Simulation summary

- CsMn(CO3)2 in P-1, no. 2: r2SCAN+U m_h* (19° from b*) 6.1 m_0, effective mass of holes at 13° to the a-axis 17 m_0
- Y5BiS4 in C2/m, no. 12: DFT-r2SCAN absorption cross section per particle volume (C_abs/V) for a small sphere immersed in water, 400 to 700 nm 30 μm²/μm³, absorption cross section per particle volume (C_abs/V) for a small sphere immersed in water, 700 to 1350 nm 12 μm²/μm³